Task: estimate the rev-vdW-DF2 result for CH₃CH₂OH* → CH₂CH₂OH* + H* on Ir(111) precovered with 2.9 PF₃/nm² (periodic surface cell of 1.03 square nanometres) (remark: this method missed its lab check on clean surfaces' barriers).
Answer: intrinsic activation energy of the surface step, from the adsorbed reactant 0.64 eV, E_TS − E(separately adsorbed products) 0.79 eV and change in transition-state energy from the clean surface, with both energies relative to the gas -0.04 eV